formula	symmetry	case	functional	generalized coordinate change ΔQ, charge states 0/-1 [amu^½ Å]	maximum displacement of any atom between the q = 0 and q = -1 geometries [Å]
beta-Si3N4	P6_3/m	V_{N}–C_{Si} pair, N site with Si coordination number 3 and average bond distance 1.73 Å, supercell moment 1 μB for charge 0, 0 μB for charge -1, metastable atomic arrangement for charge -1	DD-r2SCAN	1.97	0.33